First-principles data

Task: estimate the r2SCAN meta-GGA result for SrCaYBiO6 (space group P-1).
Answer: B$_0$ 132 GPa

Task: estimate the r²SCAN+rVV10 result for double perovskite CaBa$_2$TeO$_6$.
Answer: B$_0$ 122 GPa